Computed values

compound; space group; functional; remark; energy of mixing from Pb3STe2 and Pb3SSe2 in the P-3m1 structure [meV/atom]
Pb6S2Te3Se; Cm; hybrid DFT (HSE06); doubtful: it includes the strain energy of another functional's geometry; 5.930
Pb6S2TeSe3; Cm; vdW-DF-cx; doubtful: it includes the strain energy of another functional's geometry; 5.748